With HSE06 ΔSCF on r²SCAN+rVV10 geometries, we obtain for a Hf atom (in ClH4HfN2; bonded to 2 N and Cl, and to 4 N of the surface) of the adsorbed product of the step N-HfCl2(NH2)* + NH3 → N-HfCl(NH2)2* + HCl (earlier: HfCl4 binds at N-H and loses Cl as HCl, then NH3 replaces the grafted group's Cl with NH2, releasing HCl) on (0001)-oriented β-Si<sub>3</sub>N<sub>4</sub> with surface concentrations of 6.0 × 10¹⁴ NH<sub>2</sub>/cm² and 6.0 × 10¹⁴ NH/cm² (θ = 0.67 nm⁻²) (remark: its lab check passed, but had no case like this; its calibration, in a metal, may not carry over; the product may have lower forms; less sure for a transition metal in a compound) a Hf 4f7/2 binding energy (referenced to the vacuum level of the adsorbate-free surface, calibrated to one measured line) of 19.43 eV.
Calculations on an O atom (neighbours Ga at 1.83 Å (which has 4 O), Zn at 1.95 Å (4 O), Zn at 1.98 Å (4 O); 2.85 Å from the defect) at an O vacancy holding one H (charge -1; as H on metal; the missing O was bonded to 1 In, 2 Ga and 1 Zn; nearest metals Zn at 1.5 Å, Ga at 1.8 Å, Ga at 2.1 Å, Zn at 2.6 Å and In at 3.6 Å) in amorphous In-Ga-Zn-O (In:Ga:Zn = 2:3:1) with LAK ΔSCF on r²SCAN geometries (remark: not checked against measurements; a learned potential made the glass; metals trap two of the electrons, and in HSE06 such forms are almost never as stable as charge +1; without the cell's charged background, about 0.2 eV higher per unit of positive charge) yield an oxygen 1s core-level binding energy minus its mean value in the film without defects of -0.42 eV.